Q: What does transition-state theory on rev-vdW-DF2//r2SCAN+rVV10 give for the reaction Zn-O-H* + Zr(NMe2)4 → Zn-O-Zr(NMe2)3* + HNMe2 (next cycle's ligand exchange; following O-H* + ZnMe2 → O-ZnMe* + CH4 and then O-ZnMe* + H2O → O-Zn(OH)* + CH4; the grafted Zn is bonded to one O and one OH of the surface) on α-cristobalite SiO2(101) with 4.9 single silanols per nm² (1.63 nm² cell) (remark: r2SCAN+rVV10 missed its lab check on barriers; a barrierless path may exist; the products lie above the transition state)?
A: The log10 of the first-order rate constant in s⁻¹ for barrier crossing from the adsorbed state at 100 °C is 10.8, the log10 of the first-order rate constant in s⁻¹ for barrier crossing from the adsorbed state at 200 °C is 11.2, the log10 of the first-order rate constant in s⁻¹ for barrier crossing from the adsorbed state at 300 °C is 11.5 and the log10 of the first-order rate constant in s⁻¹ for barrier crossing from the adsorbed state at 400 °C is 11.7.